* non-crystalline B₀.₅₄₅N₀.₄₅₅:H (45 at.% H, 1.892 g/cm3): r2SCAN+rVV10 (remark: a learned potential made the glass) modulus of elasticity 128 GPa, ⟨CN⟩ 3.80, average bond length 1.557 Å, formation energy per atom (E_form) -0.476 eV atom⁻¹, pressure (−Tr(σ)/3) 7.2 GPa
* amorphous C35Si25B20N20 at 2.934 g/cm³: r2SCAN+rVV10 (remark: a learned potential made the glass) modulus of elasticity 316 GPa, ⟨CN⟩ 3.68, average bond length 1.702 Å, formation energy per atom (E_form) -0.146 eV atom⁻¹, pressure (−Tr(σ)/3) 3.7 GPa
* non-crystalline C-B (5 at.% B, balance C, 2.472 g/cm3): r2SCAN+rVV10 (remark: a learned potential made the glass) modulus of elasticity 353 GPa, ⟨CN⟩ 3.20, average bond length 1.467 Å, formation energy per atom (E_form) 0.589 eV atom⁻¹, pressure (−Tr(σ)/3) 0.15 GPa
* non-crystalline SiN (2.854 g/cm3): r2SCAN+rVV10 (remark: a learned potential made the glass) modulus of elasticity 228 GPa, ⟨CN⟩ 3.50, average bond length 1.841 Å, formation energy per atom (E_form) -0.861 eV atom⁻¹, pressure (−Tr(σ)/3) -4.6 GPa
* amorphous C65B26N9 at 2.382 g/cm³: r2SCAN+rVV10 (remark: a learned potential made the glass) modulus of elasticity 299 GPa, ⟨CN⟩ 3.28, average bond length 1.501 Å, formation energy per atom (E_form) 0.263 eV atom⁻¹, pressure (−Tr(σ)/3) 3.4 GPa
* non-crystalline Si₀.₁₀₅C₀.₈₉₅:H (5 at.% H, 2.680 g/cm3): r2SCAN+rVV10 (remark: a learned potential made the glass) modulus of elasticity 339 GPa, ⟨CN⟩ 3.43, average bond length 1.582 Å, formation energy per atom (E_form) 0.553 eV atom⁻¹, pressure (−Tr(σ)/3) 4.3 GPa
* amorphous Si63C28O9 at 2.216 g/cm³: r2SCAN+rVV10 (remark: a learned potential made the glass) modulus of elasticity 123 GPa, average bond length 2.048 Å, formation energy per atom (E_form) -0.0794 eV atom⁻¹, pressure (−Tr(σ)/3) -6.0 GPa
* non-crystalline SiB₈.₈N₁₀.₂ (2.297 g/cm3): r2SCAN+rVV10 (remark: a learned potential made the glass) modulus of elasticity 210 GPa, average bond length 1.503 Å, formation energy per atom (E_form) -0.980 eV atom⁻¹, pressure (−Tr(σ)/3) -2.1 GPa
* amorphous C89H11 at 2.310 g/cm³: r2SCAN+rVV10 (remark: a learned potential made the glass) modulus of elasticity 295 GPa, ⟨CN⟩ 3.22, average bond length 1.453 Å, formation energy per atom (E_form) 0.485 eV atom⁻¹, pressure (−Tr(σ)/3) 2.7 GPa
* amorphous C45B26N24Si5 at 2.987 g/cm³: r2SCAN+rVV10 (remark: a learned potential made the glass) modulus of elasticity 449 GPa, ⟨CN⟩ 3.57, average bond length 1.554 Å, formation energy per atom (E_form) -0.0402 eV atom⁻¹, pressure (−Tr(σ)/3) 10 GPa
* non-crystalline SiC₀.₂₁₃N₀.₁₂ (2.227 g/cm3): r2SCAN+rVV10 (remark: a learned potential made the glass) modulus of elasticity 118 GPa, average bond length 2.158 Å, formation energy per atom (E_form) 0.162 eV atom⁻¹, pressure (−Tr(σ)/3) -5.2 GPa
* non-crystalline Si₀.₄₉₃C₀.₅₀₇:H (27 at.% H, 2.465 g/cm3): r2SCAN+rVV10 (remark: a learned potential made the glass) modulus of elasticity 211 GPa, average bond length 1.898 Å, formation energy per atom (E_form) 0.0355 eV atom⁻¹, pressure (−Tr(σ)/3) -1.5 GPa
* amorphous Si62N18C14O6 at 2.593 g/cm³: r2SCAN+rVV10 (remark: a learned potential made the glass) modulus of elasticity 167 GPa, average bond length 2.007 Å, formation energy per atom (E_form) -0.376 eV atom⁻¹, pressure (−Tr(σ)/3) -3.1 GPa
* melt-quenched amorphous C-Si-B-N (30 at.% Si, 20 at.% B and 5 at.% N, balance C, ρ = 2.765 g/cm³): r2SCAN+rVV10 (remark: a learned potential made the glass) modulus of elasticity 310 GPa, average bond length 1.790 Å, formation energy per atom (E_form) 0.0702 eV atom⁻¹, pressure (−Tr(σ)/3) -4.0 GPa
* amorphous Si38H35N27 at 2.561 g/cm³: r2SCAN+rVV10 (remark: a learned potential made the glass) modulus of elasticity 144 GPa, average bond length 1.851 Å, formation energy per atom (E_form) -0.409 eV atom⁻¹, pressure (−Tr(σ)/3) 8.6 GPa
* non-crystalline C-B-N (29 at.% B and 6 at.% N, balance C, 2.743 g/cm3): r2SCAN+rVV10 (remark: a learned potential made the glass) modulus of elasticity 435 GPa, ⟨CN⟩ 3.63, average bond length 1.545 Å, formation energy per atom (E_form) 0.347 eV atom⁻¹, pressure (−Tr(σ)/3) 8.2 GPa
* non-crystalline C-B (43 at.% B, balance C, 3.048 g/cm3): r2SCAN+rVV10 (remark: a learned potential made the glass) modulus of elasticity 578 GPa, ⟨CN⟩ 4.49, average bond length 1.614 Å, formation energy per atom (E_form) 0.491 eV atom⁻¹, pressure (−Tr(σ)/3) 25 GPa
* amorphous C85B15 at 3.440 g/cm³: r2SCAN+rVV10 (remark: a learned potential made the glass) modulus of elasticity 881 GPa, ⟨CN⟩ 4.03, average bond length 1.535 Å, formation energy per atom (E_form) 0.600 eV atom⁻¹, pressure (−Tr(σ)/3) 39 GPa
* non-crystalline B₀.₅₀₈C₀.₂₅₄N₀.₂₃₇:H (41 at.% H, 1.856 g/cm3): r2SCAN+rVV10 (remark: a learned potential made the glass) modulus of elasticity 128 GPa, ⟨CN⟩ 3.74, average bond length 1.554 Å, formation energy per atom (E_form) -0.235 eV atom⁻¹, pressure (−Tr(σ)/3) 8.3 GPa
* amorphous C79Si12O9 at 2.678 g/cm³: r2SCAN+rVV10 (remark: a learned potential made the glass) modulus of elasticity 309 GPa, ⟨CN⟩ 3.26, average bond length 1.567 Å, formation energy per atom (E_form) 0.103 eV atom⁻¹, pressure (−Tr(σ)/3) 3.8 GPa